First-principles data

formula  case  method  remark  result
B1-phase GaN with Lu occupying 25% of cation sites  stress-free, one quasi-random Ga36Lu12N48 cell  LDA  the same calculation in HSE06 missed its lab check  calculated E_gap (counting any defect levels) 1.18 eV
Pca2₁ Hf0.5Zr0.5O2 with 9.38% Pb on cation sites, compensated by vacancies on 4.69% of O sites  stress-free, one quasi-random Zr15Hf14Pb3O61 cell, uniform polarization reversal with the polar and spacer layers swapping roles  HSE06 on r2SCAN+rVV10 geometries  -  calculated E_gap (at the transition state) 4.11 eV
wurtzite GaN with 50% Sc on the cation sublattice  stress-free, one quasi-random Ga24Sc24N48 cell  r2SCAN  the same calculation in HSE06 missed its lab check  calculated E_gap (counting any defect levels) 3.11 eV
rock salt Al0.75Sc0.25N with Ge on 18.8% of the cation sites and compensating vacancies on 6.25% of the cation sites  stress-free, one quasi-random Al24Sc12Ge9N48 cell  r2SCAN+rVV10  the same calculation in HSE06 missed its lab check  calculated E_gap (counting any defect levels) 2.09 eV
(In, V) co-doped TiO2 in the α-PbO2 structure (1 In and 1 V on Ti sites per 8 f.u.)  lowest arrangement found, stress-free, space group P1  HSE06 on r2SCAN+rVV10 geometries  not checked against measurements; the α-PbO2-type cell's phonons weren't tested  calculated E_gap 3.64 eV
P21/c HfO2 with 12.5% of the cations replaced by Al, charge-balanced by O vacancies at 3.12% site concentration  clamped to the polar phase's (111) plane at +2% biaxial strain, in its own lowest orientation, one quasi-random Hf28Al4O62 cell  r2SCAN  not checked against measurements; the monoclinic phase is strongly distorted  calculated E_gap (counting any defect levels) 4.43 eV
Hf0.5Zr0.5O2 in the tetragonal P42/nmc phase  stress-free, one quasi-random Hf16Zr16O64 cell  HSE06  -  calculated E_gap 5.97 eV
B1-phase Al0.83Sc0.17N with Y occupying 2.08% of cation sites  stress-free, one quasi-random Al39Sc8YN48 cell  r2SCAN+rVV10  the same calculation in HSE06 missed its lab check  calculated E_gap (counting any defect levels) 2.27 eV
B1-phase GaN with Y occupying 8.33% of cation sites  stress-free, one quasi-random Ga44Y4N48 cell  HSE06 on r2SCAN+rVV10 geometries  this method missed its lab check  calculated E_gap (counting any defect levels) 1.86 eV
rs-Al0.75Sc0.25N with 2.08 cation% Ca and 2.08 cation% Hf  stress-free, one quasi-random Al34Sc12HfCaN48 cell  LDA  the same calculation in HSE06 missed its lab check  calculated E_gap (counting any defect levels) 1.24 eV
(Ga, Sc)-codoped Hf0.5Zr0.5O2 in the antipolar Pbca structure (6.25% and 6.25% cation substitution, respectively, with compensating vacancies at 3.12% of O sites)  stress-free, one quasi-random Hf14Zr14Ga2Sc2O62 cell  HSE06 on r2SCAN+rVV10 geometries  not checked against measurements  calculated E_gap (counting any defect levels) 5.21 eV
Sn-doped polar orthorhombic (Pca2_1) Hf0.5Zr0.5O2 with Sn on 6.25% of the cation sites and uncompensated vacancies on 1.56% of the O sites  stress-free, one quasi-random Hf15Zr15Sn2O63 cell  r2SCAN+rVV10  not checked against measurements  calculated E_gap (counting any defect levels) 2.96 eV
monoclinic P21/c ZrO2 co-doped with La (3.12%) and Ta (3.12%) on the cation sublattice  stress-free, one quasi-random Zr30LaTaO64 cell  HSE06  not checked against measurements  calculated E_gap (counting any defect levels) 5.16 eV
TiO2 in the rutile structure with Ti partially replaced by Al and Ta (1 and 1, respectively, in 8 formula units)  lowest arrangement found, (110) film clamped to the lattice of MoO2, space group Cm  HSE06 on r2SCAN+rVV10 geometries  not checked against measurements; for one orientation of the dopants  calculated E_gap 3.70 eV
rutile cell of 8 TiO2 formula units in which tin replaces 4 of the titanium atoms  one quasi-random cell, stress-free, space group Cm  HSE06 on r2SCAN+rVV10 geometries  not checked against measurements  calculated E_gap 3.58 eV
polar orthorhombic (Pca21) ZrO2  (001) film at +3% biaxial strain  LDA  not checked against measurements  calculated E_gap 3.87 eV
wurtzite GaN with 16.7% La on the cation sublattice  stress-free, one quasi-random Ga40La8N48 cell  HSE06  this method missed its lab check  calculated E_gap (counting any defect levels) 2.51 eV
Al0.75Sc0.25N with 16.7% cation-site La doping in the layered-hexagonal (h-BN-type) phase, layers held planar  clamped to the wurtzite phase's (0001) plane at +1% biaxial strain, one quasi-random Al28Sc12La8N48 cell  LDA  the same calculation in HSE06 missed its lab check  calculated E_gap (counting any defect levels) 1.30 eV
Sb-doped Pbcn Hf0.5Zr0.5O2 (12.5 cat.% Sb) with compensating O vacancies on 3.12% of O sites  stress-free, one quasi-random Hf14Zr14Sb4O62 cell  HSE06 on r2SCAN+rVV10 geometries  not checked against measurements  calculated E_gap (counting any defect levels) 3.32 eV
polar orthorhombic (Pca21) HfO2  clamped to the polar phase's (101) plane at -3% biaxial strain, in its own lowest orientation  PBEsol  not checked against measurements  calculated E_gap 4.35 eV
perovskite SrTiO3:In,Nb (1 In_Ti + 1 Nb_Ti per 4 f.u.)  lowest arrangement found, stress-free, space group P1  LDA  not checked against measurements  calculated E_gap 2.21 eV
Pca2₁ Hf0.5Zr0.5O2 with 9.38% Ni on cation sites, compensated by vacancies on 4.69% of O sites  stress-free, one quasi-random Zr15Hf14Ni3O61 cell  HSE06 on r2SCAN+rVV10 geometries  not checked against measurements  calculated E_gap (counting any defect levels) 3.97 eV
Ce-doped monoclinic ZrO2 (P21/c) with 12.5% of cation sites substituted  clamped to the polar phase's (001) plane at 0% biaxial strain, in its own lowest orientation, one quasi-random Zr28Ce4O64 cell  HSE06 on r2SCAN+rVV10 geometries  not checked against measurements  calculated E_gap (counting any defect levels) 4.06 eV
wurtzite AlN with Hf on 6.25% of the cation sites and compensating vacancies on 2.08% of the cation sites  stress-free, one quasi-random Al44Hf3N48 cell  HSE06  this method missed its lab check  calculated E_gap (counting any defect levels) 3.92 eV